Simulation summary

Within harmonic transition-state theory on RPBE//rev-vdW-DF2, the reaction SiH2I2* → SiHI2* + H* on Si-terminated NbSi2(10-12) precovered with 9.1 Cl per nm² (1.53 nm² cell) (remark: the layer has a lower arrangement that the search missed; the surface itself rearranges; counts from the reactant's rearranged layer; the top may be too high, as its layer is in a higher form than the reactant's; the search may have missed a lower arrangement of the layer; may include a further rebuilding of the surface) is found to have a log10 of the reactive sticking coefficient at 300 °C, neglecting site blocking by the layer of -28.5.

Within rev-vdW-DF2, Si₃H₈* dissociation to SiH₃SiH₂SiH₂* and H* on the Ni/Si-terminated NiSi(111) surface at a preadsorbed CO coverage of 8.6 nm⁻² (lateral cell area: 1.16 nm²) (remark: the surface itself rearranges; the layer rearranges into a higher form than its reference, and a lower one may exist; the saddle is mainly another motion than the bond's breaking) is found to have a Si–H distance in the transition state, breaking bond of 1.58 Å, an absolute value of the transition-state imaginary frequency, frozen slab of 218 cm-1, a total net Bader charge of the adsorbed species in the TS geometry of 0.07 e and a ZPE correction to the forward barrier of -0.05 eV.

Interstitial Co in 4H-SiC (P63mc) (4H polytype, charge +1, 2 unpaired electrons) was studied in r²SCAN + T-matrix (remark: not checked against measurements; the defect's scattering is probably a little low; a charged defect's resonance can depend on the cell's size; leaves out scattering by the defect's spin or reorientation), where its f_res,min from the phonon scattering phase shifts, sharp or broad resonance equals 4.9 THz.

Within r²SCAN+rVV10, a T-phase (P4mm) PbZr₀.₅Ti₀.₅O₃ (001) layer between two grounded Pd (001) contacts (16 cation planes thick, ending in (Zr,Ti)O2 below and PbO above, ordered alloy, fcc Pd strained to fit the film, single domain, polarized toward the top interface, planes counted from the interface that the polarization points away from) (remark: not checked against measurements) is found to have an average cation charge from Bader analysis in cation layer 13 of 2.45 e, an average cation charge from Bader analysis in cation layer 14 of 1.40 e, an average cation charge from Bader analysis in cation layer 15 of 2.44 e and an average cation charge from Bader analysis in cation layer 16 of 1.02 e.

An ordered alloy with Sc on 1 of 8 Ti sites in TiN (Fm-3m) (neutral Ti7ScN8 cell of symmetry Fm-3m, in tension along [100], other stresses relaxed) was studied in DFT (PBEsol), where its true stress at 15% tensile strain equals 34.6 GPa and its true stress at 17.5% tensile strain equals 33.9 GPa.

Within HSE06 ΔSCF on r²SCAN+rVV10 geometries, a C atom (in C8H13Pt; bonded to 3 C) of reacted Pt(MeCp)Me3 (split into C8H13Pt (on Ge and Si) and CH3 (on Si)) on buckled-dimer Si₀.₅Ge₀.₅(100)p(2×2) surface without adsorbates (0.82 nm⁻² coverage) (remark: its lab check passed, but had no case like this; one random arrangement of the alloy; other products may be lower; less sure, as electrons probably drifted into a level that the hole pulls down) is found to have a C 1s binding energy (referenced to the vacuum level of the adsorbate-free surface, calibrated to one measured line) of 289.80 eV.

Vacancy-mediated migration of Cr in nickel monoaluminide (NiAl) (No. 221) (occupying the Ni lattice site, associated with a missing Ni atom) was studied in PBEsol on r²SCAN geometries, where its magnetic moment of Cr at the transition state equals 2.23 μ_B.

the antipolar Pbca phase of Hf₀.₅Zr₀.₅O₂ with Sr and Nb substituted on 6.25% and 12.5% of the cation sites, respectively (cell and ions relaxed to zero stress, single Hf₁₃Zr₁₃Nb₄Sr₂O₆₄ SQS cell) was studied in r²SCAN+rVV10 (remark: not checked against measurements), where its energy relative to the polar orthorhombic Pca2_1 phase equals -16.5 meV per formula unit.